C2H6 adsorbate on a Si/Ti-terminated (131) slab of C54-type TiSi2 (bulk axes a < b < c); RPBE//rev-vdW-DF2 (remark: the same calculation in rev-vdW-DF2 missed its lab check); ΔE_ads (negative for stable adsorption) -0.05 eV; E_f (vs. CH4(g), H2(g)) 0.77 eV
TiBr4(ads) on bare cubic-phase TaN(100), distorted, molecularly adsorbed at 0.65 per nm²; r²SCAN+rVV10 (remark: the thin slab distorts; the surface is metastable, as it has a lower form); shortest bond length between an Ti atom of the adsorbate and an Ta atom of the surface 2.80 angstrom; shortest bond length between an Br atom of the adsorbate and an Ta atom of the surface 2.62 angstrom; shortest bond length between an Ti atom of the adsorbate and an N atom of the surface 2.03 angstrom; largest adsorption-induced change in Br-Ti bond length 0.308 angstrom
a free-standing (100) film of 6 cation layers cut from monoclinic (P21/c) HfO2, with 1 HF taken up on each face per 27 Å² cell; r²SCAN+rVV10 (remark: not checked against measurements); surface formation energy (mean of both faces, relative to the crystal and free HF at 0 K) 0.7 J/m2; relative energy (references: bulk monoclinic P21/c and free HF, 0 K) 198.0 meV per cation; integral adsorption energy per HF, starting from the uncovered film (negative for exothermic uptake) -2.550 eV
reaction IrH(PF3)4(g) + 5/2 (CH3)2NNH2(g) → Ir(s) + 2 HN(CH3)2(g) + 4 PF3(g) + HCN(g) + 2 NH3(g); ωB97M-V with measured sublimation enthalpies (remark: this method missed its lab check); Δ_rH(298 K) 0.44 eV
oxygen vacancy near the SiO2/Si(001) interface, 1.3 Å into the amorphous SiO2 from interface 1, total charge +1, reaction: Si-H-Si → Si-Si + H on a nearby anion; r²SCAN + harmonic transition-state theory (remark: one path at one site in one model; only H's modes are counted; no tunnelling; not checked against measurements); forward H/D kinetic isotope effect at 125 °C 2.0; forward H/D kinetic isotope effect at 400 °C 1.6
polar orthorhombic (Pca21) ZrO2 with Y on 3.12% of the cation sites and F on 1.56% of the anion sites, stress-free, one quasi-random Zr31YO63F cell, uniform polarization reversal with the polar and spacer layers swapping roles; r²SCAN+rVV10; cell volume per cation at the saddle point 34.22 Å³; computed VBM–CBM gap (at the transition state) 4.7 eV
the aqueous reaction SiF3(NH2) + H3PO4 → NH3 + SiF3(OP(O)(OH)2), undissociated molecules at 1 mol/L in pure water, no explicit solvent; DLPNO-CCSD(T)/CBS//B3LYP-D4 plus ωB97M-V/SMD solvation (remark: checked against only a few measurements); ΔG_rxn at 25 °C -10.6 kJ mol⁻¹
α-quartz SiO2(0001) with a geminal silanol density of 9.7 × 10^14 OH/cm², etch step (*O)Si(OH)3 + HCOOH(g) → *OH + Si(OCHO)(OH)3(g) (HCOOH breaking the last Si-O back bond; once the site has reacted with 1 H2O), A = 1.44 nm² per surface cell; r²SCAN+rVV10 (remark: this method missed its lab check on barriers); activation energy from the adsorbed state 2.11 eV; energy of the TS referenced to the separated reactants 1.35 eV; activation energy of the reverse reaction, measured from the adsorbed products 1.58 eV
polar orthorhombic (Pca21) Hf0.5Zr0.5O2 with N on 6.25% of the anion sites and compensating vacancies on 3.12% of the O sites, stress-free, one quasi-random Hf16Zr16O58N4 cell, single domain, axis 1 the long one and 3 along the polarization as counted from fluorite; HSE06 (remark: not checked against measurements); elastic tensor component C44 78 GPa; elastic tensor component C55 73 GPa; elastic tensor component C66 102 GPa
centrosymmetric orthorhombic (Pbcn) Hf0.5Zr0.5O2 with Pb dopants on 3.12% of the metal sites and dopant-compensating vacancies on 1.56% of the O sites, fully relaxed, single Zr16Hf15PbO63 SQS; r²SCAN+rVV10; O effective coordination number 2.9; mean O bond length 2.088 angstrom
amorphous Ga2O3 (a-Ga2O3), H atom (neighbours Ga at 1.74 Å (which has 4 O), Ga at 1.77 Å (4 O); nearest O at 2.49 and 2.52 Å) at an O vacancy holding one H (charge +1; as H on metal; the missing O was bonded to 3 Ga; nearest metals Ga at 1.8 Å, Ga at 1.9 Å, Ga at 2.4 Å, Ga at 3.3 Å and Ga at 3.6 Å); HSE06 on r²SCAN geometries (remark: such values missed their lab check, which had only other elements; a learned potential made the glass); ²H quadrupolar coupling constant (C_Q) 0.080 MHz; electric field gradient asymmetry parameter 0.02
gaseous Rh(Me-amd)(CO)2⁻, doublet, anion of: dicarbonyl(N,N'-dimethylacetamidinato)rhodium; ωB97X-D3(BJ); ∠N–Rh–N 59 degrees
Nb on the W sublattice in 2D Janus WSSe (2H, free-standing monolayer); r²SCAN+rVV10 (remark: such values missed their lab check); (−/0) acceptor level above the valence band 0.50 eV; (−/0) acceptor level below the conduction band 1.35 eV; position of the 0/-1 defect transition level relative to E_vac -5.17 eV
isolated Cu_ad on Rh(111) with a 1/4 ML C adlayer; RPBE (remark: not checked against measurements; the added element's arrangement is assumed); lowest-barrier direction's hop activation energy 0.334 eV
Si-terminated HfSi(210) (lattice constants b < c < a) with adsorbed SiI3CH3; optB88-vdW//rev-vdW-DF2 (remark: the same calculation in rev-vdW-DF2 missed its lab check on binding energies; an adsorbate has partly split; some starts fell apart, so it may be short-lived); free energy of adsorption with harmonic vibrational contributions at 200 °C and 10 Pa -1.10 eV; free energy of adsorption with harmonic vibrational contributions at 300 °C and 10 Pa -0.84 eV; free energy of adsorption with harmonic vibrational contributions at 400 °C and 10 Pa -0.58 eV
gas-phase dissociation InCl2(dmp) → InCl2 + dmp, dmp: 3-dimethylaminopropyl; r²SCAN-D4//ωB97X-D3(BJ) (remark: not checked against measurements); bond dissociation energy at 0 K 3.24 eV
an isolated pair of neutral Zn and Hg atoms, lowest electronic state found, head-on collision, by centre-of-mass energy; scalar-relativistic Hartree-Fock (remark: not checked against measurements); minimum interatomic separation R_min in a collision at 1000 eV 0.671 angstrom; minimum interatomic separation R_min in a collision at 3000 eV 0.4952 angstrom
Si3N4 on polar GaN surfaces, N atom (bonded to 3 Si at 1.69 to 2.14 Å; 2.7 Å from the defect's centre; 3.4 Å into the amorphous Si3N4 from the interface at the Ga face (0001) of GaN) at an N vacancy (charge -1; 3.7 Å into the amorphous Si3N4 from the interface at the Ga face (0001) of GaN) in a stack; PBEsol ΔSCF on HSE06 geometries (remark: atoms' shifts narrowly missed their lab check; one small model of the interface; includes a wider rearrangement of the stack; atoms move off their sites; includes this model's interface dipole); final-state contribution to the N 1s binding-energy shift relative to the mean line inside defect-free GaN 0.40 eV
Si dangling bond (Si₂Ge back-bonds) near the interface of HfO2/SiO2 with Si0.5Ge0.5(001) strained to the Si lattice, 0.6 Å beneath interface 1 in Si0.5Ge0.5, upper (001) Si0.5Ge0.5–SiO2 interface; HISS (remark: one site in one model; the same calculation in HSE06 failed its lab check on Si and SiC); Hubbard U of the defect level, U_eff, with q = 0 as the middle charge state 0.83 eV
freestanding Hf0.5Zr0.5O2 membrane with (211) faces and 5 cation layers, derived from the antipolar orthorhombic Pbca polymorph, indices based on a 10.0 × 5.2 × 5.1 Å unit cell, layered Hf/Zr ordering, bare surfaces; r²SCAN+rVV10 (remark: not checked against measurements); cation sublattice layer spacing L1–L2 (L1 at the face with the higher vacuum level E_vac) 2.954 angstrom; cation sublattice layer spacing L2–L3 (L1 at the face with the higher vacuum level E_vac) 2.949 angstrom; cation sublattice layer spacing L3–L4 (L1 at the face with the higher vacuum level E_vac) 2.949 angstrom; cation sublattice layer spacing L4–L5 (L1 at the face with the higher vacuum level E_vac) 2.955 angstrom
adlayer of TaCp on Si-terminated TaSi2(10-12), lateral cell area: 1.53 nm²; r²SCAN+rVV10//rev-vdW-DF2 (remark: not checked against measurements; may be too high, as it was run without spin); average formation energy per adsorbate at a coverage of 0.7 nm⁻², relative to bulk Ta and gas-phase CH4 and H2 4.03 eV; average formation energy per adsorbate at a coverage of 1.3 nm⁻², relative to bulk Ta and gas-phase CH4 and H2 4.09 eV
wurtzite aluminium nitride [P63mc, No. 186], Cl-for-N substitution (Cl(N)), charge +1, spin 1/2, about Cs symmetry, nucleus: Al with 4 N at 1.86 to 1.90 Å, 4.91 Å from the atom with the most spin, mean of 2 alike; r²SCAN on HSE06 geometries; quadrupole coupling constant C_Q(²⁷Al) 2.44 MHz; N↑ − N↓ in the atom's Voronoi cell 0.011 electrons
LiCo6Ge6 [P6/mmm], r2SCAN structure; HSE06 + Boltzmann transport with a constant relaxation time (remark: the same calculation in r2SCAN missed its lab check on Hall coefficients for a constant mean free path; the mean Hall coefficient's sign depends on the scattering that is assumed; so anisotropic that a polycrystal's value can lie far from the mean); weak-field ordinary Hall coefficient at 295 K with the magnetic field along the a axis -0.462 ×10⁻¹⁰ m³/C; normal Hall coefficient at 295 K in a weak magnetic field parallel to c (negative for n-type conduction) -11.5 ×10⁻¹⁰ m³/C; orientation-averaged normal Hall coefficient at 295 K (low field, negative for n-type conduction) -4.15 ×10⁻¹⁰ m³/C
H2 adsorbed on H-precovered Ru(0001) with 13.8 H atoms per nm², lateral cell area: 1.02 nm²; rev-vdW-DF2; closest H(ads)–Ru(surf) contact 1.72 angstrom; r(H–H) within the adsorbate 0.95 angstrom
gaseous Ru(CNMe)⁺, quartet, cation of: (methyl isocyanide)ruthenium; ωB97X-D3(BJ); r(Ru-C) (center to ligand) 1.991 angstrom
wurtzite AlN in which Mg replaces 4.17% of the cations and O replaces 4.17% of the anions, fully relaxed, single Al46Mg2N46O2 SQS; r²SCAN+rVV10; theoretical density 3.260 g/cm^3; effective polar-mode frequency perpendicular to the c-axis 671 cm^-1; effective IR-active phonon frequency for E ∥ c 607 cm^-1
layered hexagonal (held flat) GaN with B on 8.33% of the cation sites, clamped to the wurtzite phase's (0001) plane at +3% biaxial strain, one quasi-random Ga44B4N48 cell; PBEsol (remark: the same calculation in HSE06 missed its lab check); computed VBM–CBM gap (counting any defect levels) 1.8 eV
tetragonal (P42/nmc) HfO2 with La on 3.12% of the cation sites and F on 1.56% of the anion sites, stress-free, one quasi-random Hf31LaO63F cell; PBEsol (remark: the same calculation in r2SCAN+rVV10 missed its lab check); relative energy (polar Pca2_1 phase = 0) 65.5 meV per formula unit
cyclo[C(O)CH2CHCHCHCHCHCH]* → cyclo[C(O)CHCHCHCHCHCHCH]* + H* on Cu(111); RPBE//rev-vdW-DF2 (remark: not checked against measurements); reaction energy with each species adsorbed separately 0.28 eV
single gas-phase pair of neutral Ge and Kr atoms, lowest state found, head-on (180° c.m. scattering), c.m. energies; scalar-relativistic r²SCAN (remark: not checked against measurements); minimum interatomic separation R_min in a collision at 1 eV 2.228 angstrom; minimum interatomic separation R_min in a collision at 3 eV 1.978 angstrom; minimum interatomic separation R_min in a collision at 10 eV 1.674 angstrom; minimum interatomic separation R_min in a collision at 30 eV 1.390 angstrom; minimum interatomic separation R_min in a collision at 100 eV 1.080 angstrom; minimum interatomic separation R_min in a collision at 300 eV 0.826 angstrom
overall reaction Pt(CH2CHCH2)2(g) + (1/2) Si2H6(g) = PtSi(s) + 2 CH3CHCH2(g) + (1/2) H2(g); rev-vdW-DF2 (remark: this method missed its lab check, putting depositions too far uphill); electronic contribution to the reaction energy -3.49 eV; free energy of reaction, ΔG_r, at 200 °C and a partial pressure of 1 bar for each gas -4.13 eV; free energy of reaction, ΔG_r, at 300 °C and a partial pressure of 1 bar for each gas -4.28 eV; free energy of reaction, ΔG_r, at 400 °C and a partial pressure of 1 bar for each gas -4.44 eV
hydroxylated bixbyite In2O3(111), with 3.4 bridging OH per nm², after adsorbing 1.1 HCl per nm², 1.78 nm² cell; r²SCAN+rVV10 (remark: a rebuilt layer, which a real surface needn't reach; from a provisional projection); average In-O back-bond ICOHP before surface modification (bonds that stay intact, surface In that receives 1 added Cl) -3.52 eV; back-bond strength as mean ICOHP after modification, intact In–O bonds of surface In bonded to 1 added Cl -3.45 eV